Computed values

[r²SCAN] hexagonal Ta₅NiGa₃ in P6₃/mcm: bulk modulus B = 198 GPa
[r2SCAN+U] triclinic Cr₂Ti₂O₇ in P-1: bulk modulus B = 196 GPa